First-principles data

1. Zn3Au2Cu16Pt3 (#5), long dopant–dopant distance: r2SCAN+SOC (remark: doubtful: it includes the strain energy of another functional's geometry) pair interaction energy (negative = attractive) -0.049 eV
2. V7ScTa4 (#10), long dopant–dopant distance: TPSS (remark: doubtful: it includes the strain energy of another functional's geometry) pair interaction energy (negative = attractive) -0.054 eV
3. Ga6AlInSb8 (#42), long dopant–dopant distance: DFT-LDA (remark: doubtful: it includes the strain energy of another functional's geometry) pair interaction energy (negative = attractive) 0.000 eV
4. Zr2La13Ca (#38), middle one of the dopant pairs: HSE06 hybrid DFT (remark: doubtful: it includes the strain energy of another functional's geometry) pair interaction energy (negative = attractive) -0.118 eV
5. Os3Ag3K3I2Cl16 (#1), long dopant–dopant distance: HSE06 hybrid DFT (remark: doubtful: it includes the strain energy of another functional's geometry) pair interaction energy (negative = attractive) -0.008 eV
6. In6ZrY9 (#2), closely spaced dopants: r2SCAN+SOC (remark: doubtful: it includes the strain energy of another functional's geometry) pair interaction energy (negative = attractive) -0.407 eV
7. LuCa5Sr3As6 (#12), closely spaced dopants: r2SCAN+D3(BJ)-ATM (remark: doubtful) pair interaction energy (negative = attractive) -0.185 eV
8. Hg6Cd9Te2Se13 (#8), long dopant–dopant distance: MS0 (remark: doubtful: it includes the strain energy of another functional's geometry) pair interaction energy (negative = attractive) -0.202 eV
9. W8LaC9 (#160), closely spaced dopants: BEEF-vdW (remark: doubtful: it includes the strain energy of another functional's geometry) pair interaction energy (negative = attractive) -3.159 eV
10. W12V13Ti2 (#8), long dopant–dopant distance: PET-OMat-S (machine-learned potential) pair interaction energy (negative = attractive) -0.114 eV
11. CoCr7 (#229), long dopant–dopant distance: MEAM (force field) pair interaction energy (negative = attractive) 0.375 eV
12. Ba4BO7 (#1), middle one of the dopant pairs: optB86b-vdW (remark: doubtful: it includes the strain energy of another functional's geometry) pair interaction energy (negative = attractive) -0.850 eV
13. In11CdSc2Y2 (#8), long dopant–dopant distance: HISS (remark: doubtful: it includes the strain energy of another functional's geometry) pair interaction energy (negative = attractive) -0.117 eV
14. Ag15Pt19Zn2 (#8), long dopant–dopant distance: r2SCAN+SOC (remark: doubtful: it includes the strain energy of another functional's geometry) pair interaction energy (negative = attractive) -0.186 eV
15. W15Pd (#166), closely spaced dopants: vdW-DF3-opt1 (remark: doubtful: it includes the strain energy of another functional's geometry) pair interaction energy (negative = attractive) -0.593 eV
16. AlGe9Si2 (#2), long dopant–dopant distance: HSE06 hybrid DFT (remark: doubtful: it includes the strain energy of another functional's geometry) pair interaction energy (negative = attractive) 0.084 eV
17. RbFr5H2Cl4 (#156), long dopant–dopant distance: PET-MAD-S 1.6 (machine-learned potential) pair interaction energy (negative = attractive) 0.098 eV
18. Al2In5CdSb8 (#81), middle one of the dopant pairs: MS1 (remark: doubtful: it includes the strain energy of another functional's geometry) pair interaction energy (negative = attractive) 0.096 eV
19. Ta9Re2Si16 (P1), far pair: vdW-DF2 (remark: doubtful: it includes the strain energy of another functional's geometry) pair interaction energy (negative = attractive) -0.286 eV
20. Mg5PbGe6O18 (C2/c), far pair: GGA-PBEsol pair interaction energy (negative = attractive) -0.329 eV
21. ReGe5N6O3 (P1), close pair: PBE0 (remark: doubtful: it includes the strain energy of another functional's geometry) pair interaction energy (negative = attractive) -0.958 eV
22. Cd4Sr6GeP7 (#8), long dopant–dopant distance: GGA-PBEsol (remark: doubtful: the reference from which the result counts may be unsound) pair interaction energy (negative = attractive) 0.474 eV
23. Zr6Ni2Si5Ge (P1), far pair: GGA-PBEsol (remark: doubtful: the reference from which the result counts may be unsound) pair interaction energy (negative = attractive) -0.006 eV
24. Ga9TeSe5S3 (#157), middle one of the dopant pairs: SCAN (remark: doubtful: it includes the strain energy of another functional's geometry) pair interaction energy (negative = attractive) -0.004 eV
25. Al9In2GeAs2Sb10 (#8), long dopant–dopant distance: PBEsol+D3 (remark: doubtful: it includes the strain energy of another functional's geometry) pair interaction energy (negative = attractive) 0.134 eV
26. Ag4Na2SrK5As4 (#1), long dopant–dopant distance: r2SCAN meta-GGA (remark: doubtful: the reference from which the result counts may be unsound) pair interaction energy (negative = attractive) 0.023 eV
27. Zn3Cd4SeS6 (#5), closely spaced dopants: vdW-DF2 (remark: doubtful: it includes the strain energy of another functional's geometry) pair interaction energy (negative = attractive) -0.015 eV
28. K4Sc2In2PO7 (Cm), close pair: GGA-PBEsol pair interaction energy (negative = attractive) -2.185 eV
29. SnGa8Fr6 (#8), middle one of the dopant pairs: HSE06 hybrid DFT (remark: doubtful: it includes the strain energy of another functional's geometry) pair interaction energy (negative = attractive) 0.234 eV
30. NiTa8B6 (#38), middle one of the dopant pairs: HSE06 hybrid DFT (remark: doubtful: it includes the strain energy of another functional's geometry) pair interaction energy (negative = attractive) -0.597 eV
31. Al12GeP7As2Sb2 (#1), long dopant–dopant distance: r2SCAN meta-GGA (remark: doubtful: the reference from which the result counts may be unsound) pair interaction energy (negative = attractive) -0.031 eV
32. AlBa3Sb2SO8 (#8), middle one of the dopant pairs: PET-MAD-S 1.6 (machine-learned potential) (remark: doubtful: the cells may differ in a second way, such as a distortion that only some of them made, so their differences needn't come from the stated change) pair interaction energy (negative = attractive) -1.435 eV